When bismuth cluster containing 4 atoms, supported on silver(111) (unreacted with the surface) is calculated with r2SCAN+rVV10 (remark: this method missed its lab check), the flat-lying to heaped or upright conversion energy is 1.55 eV.

When a 6-atom Pt cluster on monolayer 1T-PtSe2 (unreacted with the surface) is calculated with r2SCAN+rVV10 (remark: this method missed its lab check; rests on an intact structure that is metastable against reacting with the surface), the flat-lying to heaped or upright conversion energy is -0.59 eV.